First-principles data

We ran r2SCAN+rVV10 on Bi₂Cu₂Sr [P2₁/m] and found that its ⟨q_Bader⟩(Sr) is 1.41 e, its ⟨q_Bader⟩(Cu) is -0.20 e and its ⟨q_Bader⟩(Bi) is -0.50 e.
We ran r2SCAN meta-GGA on NaLaSiO4 [Pnma] and found that its ⟨q_Bader⟩(Na) is 0.90 e, its ⟨q_Bader⟩(La) is 2.23 e, its ⟨q_Bader⟩(Si) is 3.30 e and its ⟨q_Bader⟩(O) is -1.61 e.
When Au₂Ba₃Sr₂ [C2/m] is calculated with r2SCAN meta-GGA, the ⟨q_Bader⟩(Ba) is 0.88 e, the ⟨q_Bader⟩(Sr) is 0.63 e and the ⟨q_Bader⟩(Au) is -1.95 e.
We ran r2SCAN meta-GGA on Pd₄Sb₃Sr₂Zn [P-4m2] and found that its ⟨q_Bader⟩(Sr) is 1.43 e, its ⟨q_Bader⟩(Pd) is -0.70 e, its ⟨q_Bader⟩(Zn) is 0.28 e and its ⟨q_Bader⟩(Sb) is -0.11 e.
When Fe₃Pt₄Rh [Pmma] is calculated with r2SCAN meta-GGA, the ⟨q_Bader⟩(Fe) is 0.82 e, the ⟨q_Bader⟩(Rh) is -0.01 e and the ⟨q_Bader⟩(Pt) is -0.61 e.
We ran r2SCAN+rVV10 on C4H6CuN6S2 [P21/c] and found that its ⟨q_Bader⟩(Cu) is 0.87 e, its ⟨q_Bader⟩(C) is 0.82 e, its ⟨q_Bader⟩(N) is -0.96 e, its ⟨q_Bader⟩(H) is 0.36 e and its ⟨q_Bader⟩(S) is -0.26 e.
We ran r2SCAN meta-GGA on Gd₆RuS₁₄Si₂ [P3] and found that its ⟨q_Bader⟩(Gd) is 1.94 e, its ⟨q_Bader⟩(Ru) is 0.57 e, its ⟨q_Bader⟩(Si) is 2.73 e and its ⟨q_Bader⟩(S) is -1.26 e.
When As₄Pd₃Sr₂Zr [P-4m2] is calculated with r2SCAN meta-GGA, the ⟨q_Bader⟩(Sr) is 1.43 e, the ⟨q_Bader⟩(Zr) is 1.58 e, the ⟨q_Bader⟩(Pd) is -0.53 e and the ⟨q_Bader⟩(As) is -0.71 e.
We ran r2SCAN meta-GGA on BaPdAg2 [Cmcm] and found that its ⟨q_Bader⟩(Ba) is 1.26 e, its ⟨q_Bader⟩(Pd) is -0.58 e and its ⟨q_Bader⟩(Ag) is -0.34 e.
We ran r2SCAN meta-GGA on AlAuPd₄ [C2/m] and found that its ⟨q_Bader⟩(Pd) is -0.38 e, its ⟨q_Bader⟩(Au) is -0.32 e and its ⟨q_Bader⟩(Al) is 1.85 e.
When Pt₃SSe₄Y₈ [R-3m] is calculated with r2SCAN meta-GGA, the ⟨q_Bader⟩(Y) is 1.80 e, the ⟨q_Bader⟩(Pt) is -2.26 e, the ⟨q_Bader⟩(Se) is -1.50 e and the ⟨q_Bader⟩(S) is -1.58 e.
When FeNbO₆Rh [P4₂nm] is calculated with r2SCAN+U, the ⟨q_Bader⟩(Fe) is 1.97 e, the ⟨q_Bader⟩(Rh) is 1.70 e, the ⟨q_Bader⟩(Nb) is 2.89 e and the ⟨q_Bader⟩(O) is -1.09 e.
We ran r2SCAN+rVV10 on Ag₄Hg₃Se₉Sn₂ [P1] and found that its ⟨q_Bader⟩(Ag) is 0.33 e, its ⟨q_Bader⟩(Hg) is 0.40 e, its ⟨q_Bader⟩(Sn) is 1.25 e and its ⟨q_Bader⟩(Se) is -0.56 e.
We ran r2SCAN+rVV10 on Bi3GaTe6 [Cmc21] and found that its ⟨q_Bader⟩(Bi) is 0.84 e, its ⟨q_Bader⟩(Ga) is 0.68 e and its ⟨q_Bader⟩(Te) is -0.53 e.
We ran r2SCAN+rVV10 on C₂₀H₁₄BN [P2₁] and found that its ⟨q_Bader⟩(C) is -0.06 e, its ⟨q_Bader⟩(H) is 0.05 e, its ⟨q_Bader⟩(B) is 2.10 e and its ⟨q_Bader⟩(N) is -1.57 e.
We ran r2SCAN meta-GGA on vlasovite (Na₂O₁₁Si₄Zr) [C2/c] and found that its ⟨q_Bader⟩(Na) is 0.90 e, its ⟨q_Bader⟩(Zr) is 2.80 e, its ⟨q_Bader⟩(Si) is 3.34 e and its ⟨q_Bader⟩(O) is -1.63 e.
When Br₈Pb₂SnSr [P2/m] is calculated with r2SCAN+rVV10, the ⟨q_Bader⟩(Sr) is 1.60 e, the ⟨q_Bader⟩(Pb) is 1.23 e, the ⟨q_Bader⟩(Sn) is 1.23 e and the ⟨q_Bader⟩(Br) is -0.66 e.
When NaS₂Yb [R-3m] is calculated with r2SCAN meta-GGA, the ⟨q_Bader⟩(Na) is 0.87 e, the ⟨q_Bader⟩(Yb) is 1.87 e and the ⟨q_Bader⟩(S) is -1.37 e.
When O₄Pt₃ [Pm-3n] is calculated with r2SCAN meta-GGA, the ⟨q_Bader⟩(Pt) is 1.18 e and the ⟨q_Bader⟩(O) is -0.89 e.
When La2Ag3AuGa4 [P-4m2] is calculated with r2SCAN meta-GGA, the ⟨q_Bader⟩(La) is 1.59 e, the ⟨q_Bader⟩(Ag) is -0.70 e, the ⟨q_Bader⟩(Au) is -1.03 e and the ⟨q_Bader⟩(Ga) is -0.01 e.
When Ga₂Ni₃Pt₂ [C2/m] is calculated with r2SCAN meta-GGA, the ⟨q_Bader⟩(Ni) is 0.11 e, the ⟨q_Bader⟩(Pt) is -0.88 e and the ⟨q_Bader⟩(Ga) is 0.71 e.
We ran r2SCAN meta-GGA on Sr3Sn4Sb [I4/mcm] and found that its ⟨q_Bader⟩(Sr) is 1.38 e, its ⟨q_Bader⟩(Sn) is -0.63 e and its ⟨q_Bader⟩(Sb) is -1.61 e.
We ran r2SCAN+U on Ba₃Cu₂Ho₂O₁₀Pt [C2/m] and found that its ⟨q_Bader⟩(Ba) is 1.58 e, its ⟨q_Bader⟩(Ho) is 2.16 e, its ⟨q_Bader⟩(Cu) is 1.05 e, its ⟨q_Bader⟩(Pt) is 1.45 e and its ⟨q_Bader⟩(O) is -1.26 e.
We ran r2SCAN meta-GGA on Fr₂H₄Mg [I4/mmm] and found that its ⟨q_Bader⟩(Fr) is 0.76 e, its ⟨q_Bader⟩(Mg) is 1.64 e and its ⟨q_Bader⟩(H) is -0.79 e.
When I₈In₃K [C2/m] is calculated with r2SCAN+rVV10, the ⟨q_Bader⟩(K) is 0.86 e, the ⟨q_Bader⟩(In) is 1.00 e and the ⟨q_Bader⟩(I) is -0.48 e.
When BaBi₄In₃ [C2/m] is calculated with r2SCAN+rVV10, the ⟨q_Bader⟩(Ba) is 1.32 e, the ⟨q_Bader⟩(In) is 0.06 e and the ⟨q_Bader⟩(Bi) is -0.38 e.
When C₆H₂₁Cl₃N₂ [P2₁] is calculated with r2SCAN+rVV10, the ⟨q_Bader⟩(C) is 0.24 e, the ⟨q_Bader⟩(H) is 0.13 e, the ⟨q_Bader⟩(N) is -1.10 e and the ⟨q_Bader⟩(Cl) is -0.67 e.
When MgAg2Sb [I4/mmm] is calculated with r2SCAN meta-GGA, the ⟨q_Bader⟩(Mg) is 1.59 e, the ⟨q_Bader⟩(Ag) is -0.36 e and the ⟨q_Bader⟩(Sb) is -0.86 e.
We ran r2SCAN meta-GGA on Pd₂ScY₃ [Immm] and found that its ⟨q_Bader⟩(Y) is 1.27 e, its ⟨q_Bader⟩(Sc) is 1.10 e and its ⟨q_Bader⟩(Pd) is -2.45 e.
When BiSe₂Y₄ [Cmcm] is calculated with r2SCAN+rVV10, the ⟨q_Bader⟩(Y) is 1.40 e, the ⟨q_Bader⟩(Bi) is -1.98 e and the ⟨q_Bader⟩(Se) is -1.80 e.
When C₆H₄Cl₃CsN₂O₃ [P2₁/m] is calculated with r2SCAN+rVV10, the ⟨q_Bader⟩(Cs) is 0.91 e, the ⟨q_Bader⟩(C) is 0.67 e, the ⟨q_Bader⟩(O) is -1.27 e, the ⟨q_Bader⟩(N) is -1.29 e, the ⟨q_Bader⟩(H) is 0.54 e and the ⟨q_Bader⟩(Cl) is -0.22 e.
We ran r2SCAN meta-GGA on Fe₁₂P₇Zr₂ [P-6] and found that its ⟨q_Bader⟩(Zr) is 1.75 e, its ⟨q_Bader⟩(Fe) is 0.25 e and its ⟨q_Bader⟩(P) is -0.93 e.